Computed values

Compound; Space group; Case; Theory; Remark; Result; lab value
Ti-Ru compound Ti₅Ru₃; -; (110) slab, ca. 9 Å thick, outermost ruthenium exchanged for nickel; HISS; -; calculated electronic band gap 0.00 eV; -
tetragonal Ta-Co-Ni compound TaCoNi₂(100); I4̄m2, no. 119; 3.6 Å thick; r2SCAN; -; γ_surf 2.95 J/m²; -
tetragonal lanthanum rhenium oxide La₂ReO₅(100); I4/m, no. 87; 8.9 Å thick; HSE06; -; calculated direct gap E_g,dir 1.839 eV; -
RuSnSe; -; (010) film, about 9 Å thick (on the ordered crystal's own axes); MS1; -; mean density of states in a window of roughly ±0.2 eV centred on E_F 0.575 states/eV per atom; -
lead tin telluride PbSnTe₂; -; (112̄0) slab, t_film ≈ 9 Å, surface ∥ parent {110}_cubic; HISS; -; ionization potential 4.88 eV; -
monoclinic Hf₂TiSe₄Te₂; C2/m, no. 12; Y_Hf, 1/6 substitution; SevenNet-l3i5 (machine-learned potential); doubtful: it includes the strain energy of another functional's geometry; ΔE_sub -0.56 eV; -
tetragonal K₂CdGeO₄(100); I4̄, no. 82; 8.8 Å thick; vdW-DF2; doubtful: it includes the strain energy of another functional's geometry; γ_surf 0.62 J/m²; -
monoclinic Mo₂Se₃Te; Pm, no. 6; -; LDA; doubtful: it includes the strain energy of another functional's geometry; ΔH_f -0.52 eV atom⁻¹; -
tantalum tungsten selenide Ta₄WSe₁₀; -; Bi_Ta (site 4 of 4) in a sheet, 1/8 substitution; r2SCAN+SOC; doubtful: it includes the strain energy of another functional's geometry; ΔE_sub 3.70 eV; -
cubic Mo-Cr compound Mo₃Cr; Pm3̄n, no. 223; Mn_Cr, 1/8 substitution; r2SCAN; doubtful; "length of lattice vector a 4.913 angstrom; average distance from the impurity site to the 12 nearest atoms 2.755 angstrom; change in cell volume per atom 0.353 %"; -
cubic Mg-Rh-Ni-In compound MgRhNiIn(110); F4̄3m, no. 216; 6.6 Å thick; vdW-DF3-opt1; -; workfunction 4.47 eV; -
cubic Ti-Mo-Pd compound Ti₂MoPd; Fm3̄m, no. 225; -; r2SCAN+SOC; -; ΔH_f -0.41 eV atom⁻¹; -
tetragonal Ti-Rh-Pt-Au compound TiRhPtAu; I4̄m2, no. 119; -; PBEsol; -; "mean density of states in a window of roughly ±0.2 eV centred on E_F 0.530 states/eV per atom; mean Fermi speed 4.150 10⁵ m/s; polycrystalline shear modulus in the Voigt-Reuss-Hill approximation 89.10 GPa; polycrystalline Young's modulus (Hill) 237.0 GPa; second-order elastic constant C11 286.2 GPa; second-order elastic constant C12 209.2 GPa"; -
monoclinic Mg₂Zn₂SiGeO₈; Cm, no. 8; -; SevenNet-0+D3(BJ) (machine-learned potential); -; "maximum zone-centre vibrational frequency of the computational cell 1007 1/cm; ΔE_mix vs. Cm MgZnSiO₄ and Cm MgZnGeO₄ 0.509 meV/atom"; -
Ce2Si7; Cmmm; (110) surface, 5.7 Å film; PBEsol; -; γ_surf 1.27 J/m²; -
LaPt2Ga; P63/mmc; -; vdW-DF-C09; -; mean density of states in a window of roughly ±0.2 eV centred on E_F 0.463 states/eV per atom; -
tetragonal Ni-Cu compound Ni₃Cu(110); P4/mmm, no. 123; 8.7 Å thick; vdW-DF-cx; -; workfunction 4.79 eV; -
tetragonal strontium gold phosphide SrAu₂P; I4̄m2, no. 119; Te_P, 1/9 substitution; SG4; -; mean density of states in a window of roughly ±0.4 eV centred on E_F 0.380 states/eV per atom; -
Rh2In2Sn; P4/mbm; -; r2SCAN; -; mean density of states in a window of roughly ±0.4 eV centred on E_F 0.419 states/eV per atom; -
cubic yttrium tungsten copper oxide YW₄Cu₃O₁₂; Im3̄, no. 204; -; HSE03; -; calculated electronic band gap 0.00 eV; -
Zr8Cu; I4/mmm; (100) surface, 9.5 Å film; PET-OMat-S (machine-learned potential); -; γ_surf 1.66 J/m²; -
titanium ruthenium silicide TiRu₂Si; -; (110) slab, with a thickness of about 15 Å; vdW-DF3-opt2; -; workfunction 4.62 eV; -
trigonal lithium strontium copper fluoride LiSrCuF₆; P312, no. 149; neutral V_F, calculated in a cell of 27 atoms; LDA+U; -; "total spin moment per cell 5 Bohr magnetons; maximum atom-resolved spin moment 1.171 Bohr magnetons"; -
cubic Ta-In compound Ta₃In; Pm3̄n, no. 223; Ag_In, 1/8 substitution; r2SCAN+SOC; -; ΔE_sub 0.86 eV; -
tetragonal Mn-Fe-Al compound Mn₃FeAl₄; P4/mmm, no. 123; -; PBEsol; -; "mean density of states in a window of roughly ±0.4 eV centred on E_F 0.870 states/eV per atom; spin polarization around the Fermi energy -42.33 %; maximum atom-resolved spin moment 2.037 Bohr magnetons"; -
tetragonal Zr-Mo compound Zr₅Mo(101); P4/mmm, no. 123; 6.4 Å thick; LDA; doubtful: it includes the strain energy of another functional's geometry; γ_surf 2.05 J/m²; -
BaSrLa2V2O8; Amm2; -; r2SCAN; -; "crystallographic density D_x 6.272 g/cc; mean distance to the closest neighbouring atom 2.140 angstrom; length of lattice vector a 5.516 angstrom; lattice constant b 5.497 angstrom; c 12.79 angstrom; mean Sr–neighbor distance (9 nearest neighbors) 2.684 angstrom"; -
tetragonal Sr-Ag-In-Sn compound SrAgIn₂Sn; I4mm, no. 107; neutral Sn_In, pure-element reservoirs, 25-atom supercell; PBEsol; -; defect formation energy 0.16 eV; -
rhombohedral H₃OBr; R3m, no. 160; freestanding sheet, 1 ML; r2SCAN+D3(BJ); -; electron effective mass m* 0.52 m0; -
SiC; Amm2; (010) surface, 15.7 Å film; r2SCAN+rVV10; -; workfunction 4.39 eV; SiC (hexagonal (listed as wurtzite), P63mc): work function 4.4 eV
Ti4InSnC2; P-6m2; (11-20) surface, 7.8 Å film; LDA; doubtful: it includes the strain energy of another functional's geometry; γ_surf 2.45 J/m²; -
Mg5Sc4; I4/mmm; (101) surface, 8.4 Å film; r2SCAN; -; workfunction 3.46 eV; -